First-principles data

c-boron arsenide, Ge_{B}, in the q = +1 charge state
functional: r2SCAN
isotropic on-site force constant of Ge: 19.7 eV/Å²

zinc-blende GaSb [F-43m], Ge on Sb's site, charge -1
functional: HSE06
isotropic on-site force constant of Ge: 10.8 eV/Å²

AlSb (aluminum antimonide), Ge_{Al}, in the q = +1 charge state
functional: r2SCAN
isotropic on-site force constant of Ge: 9.1 eV/Å²

wurtzite AlN [P63mc], Ge on Al's site, charge +1
functional: PBEsol
on-site force constant of Ge along the softest direction: 26.3 eV/Å²
Ge self-force constant in the principal direction of intermediate stiffness: 28.3 eV/Å²
maximum principal value of the onsite force-constant tensor Φii of the germanium atom: 28.3 eV/Å²